| Formula | Symmetry | System | Functional | Remark | Result | measured |
|---|---|---|---|---|---|---|
| beta-GaSe | - | at a pressure of 1.5 GPa | PBE+D3(BJ) | - | hole conductivity effective mass (directional harmonic mean) 0.203 m_0 | GaSe (hexagonal, P63/mmc) at ambient pressure: hole mass = 0.2 m_e (along c) |
| aktashite (Hg₃Cu₆As₄S₁₂) | - | - | PBE | doubtful: the gap is so narrow that the bands may be inverted | hole conductivity effective mass (directional harmonic mean) 0.209 m_0 | - |
| In₄ZnCdO₈ | #216 | - | PBE | doubtful | hole conductivity effective mass (directional harmonic mean) 3.748 m_0 | - |
| Cs2PtC2 | P-3m1 | -2.25% biaxial strain in the (10-10) plane | PBE | doubtful | hole conductivity effective mass (directional harmonic mean) 0.317 m_0 | - |
| ZnSnO₂ | #36 | - | r²SCAN+rVV10 | - | hole conductivity effective mass (directional harmonic mean) 0.655 m_0 | - |
| PbRb₂GeO₄ | #5 | lattice parameters set to Cs₂PbGeO₄ values | PBEsol | doubtful | hole conductivity effective mass (directional harmonic mean) 5.559 m_0 | - |
| ordered Ga₀.₅Al₁.₅O₃ | #146 | +1.6% equibiaxial strain in (0001) | PBE | - | hole conductivity effective mass (directional harmonic mean) 2.019 m_0; E_strained − E_unstrained 6.957 meV per atom; average in-plane stress (tensile positive) 7.853 GPa | - |
| LiNbO3-type SnZnO₃ | - | uniaxial [112̄0] strain of +1% | PBEsol | - | hole conductivity effective mass (directional harmonic mean) 2.342 m_0; E_strained − E_unstrained 0.718 meV per atom; axial stress under uniaxial loading (tensile positive) 2.211 GPa | - |
| GaIn₃TeSe₃ | #156 | uniaxial [0001] strain of +2% | PBE+D3(BJ) | - | hole conductivity effective mass (directional harmonic mean) 0.152 m_0; E_strained − E_unstrained 1.072 meV per atom; axial stress under uniaxial loading (tensile positive) 0.584 GPa | - |
| Ge₂SbBiS₅ | #156 | - | PBE | doubtful | hole conductivity effective mass (directional harmonic mean) 0.322 m_0 | - |
| Bi₂MnSe₂Te₂ | - | 2D slab | r2SCAN | - | hole conductivity effective mass (directional harmonic mean) 0.317 m_0; highest spin moment of any atom 4.363 μB | - |
| MgSn3O4 | P4mm | - | r²SCAN+D3(BJ) | - | hole conductivity effective mass (directional harmonic mean) 0.973 m_0 | - |
| ordered W₀.₅Mo₀.₅Te₂ | #187 | - | GLLB-SC | doubtful | hole conductivity effective mass (directional harmonic mean) 0.498 m_0 | - |
| CdPbO2 | P4mm | - | TPSS | doubtful | hole conductivity effective mass (directional harmonic mean) 0.665 m_0 | - |
| PbZrO3 | P4mm | - | GLLB-SC | - | hole conductivity effective mass (directional harmonic mean) 0.729 m_0 | - |
| Mg₃P₂ | #164 | - | PBEsol | - | hole conductivity effective mass (directional harmonic mean) 0.294 m_0; polycrystalline shear modulus in the Voigt-Reuss-Hill approximation 30.24 GPa; Hill-averaged Young's modulus 78.44 GPa; elastic constant C11 118.1 GPa; elastic constant C12 55.70 GPa | - |
| GeSi3 | Pmm2 | at 1 GPa | PBE | - | hole conductivity effective mass (directional harmonic mean) 0.191 m_0 | - |
| SnTiPb₂O₆ | #25 | +0.5% equibiaxial strain in (010) | PBE | - | hole conductivity effective mass (directional harmonic mean) 0.626 m_0; E_strained − E_unstrained 0.227 meV per atom; average in-plane stress (tensile positive) 0.786 GPa | - |
| Cs6ZnSnSe6 | Cm | on the lattice of Cs6ZnSnS6 | PBE | doubtful | hole conductivity effective mass (directional harmonic mean) 2.076 m_0 | - |
| SnPtS2Se2 | - | sheet | PBE | - | hole conductivity effective mass (directional harmonic mean) 0.421 m_0 | - |
| AgYCs₂F₆ | #225 | +4.5% equibiaxial strain in (110) | PBE | doubtful | hole conductivity effective mass (directional harmonic mean) 2.322 m_0 | - |
| Na₅RbS₆ | #38 | +1.5% equibiaxial strain in (010) | PBEsol | - | hole conductivity effective mass (directional harmonic mean) 1.222 m_0 | - |
| Mg3Zn5O8 | Cm | -2.25% biaxial strain in the (100) plane, other dimensions held | LDA | - | hole conductivity effective mass (directional harmonic mean) 0.713 m_0 | - |
| CsYOS | Pmm2 | - | PBE | doubtful | hole conductivity effective mass (directional harmonic mean) 0.934 m_0 | - |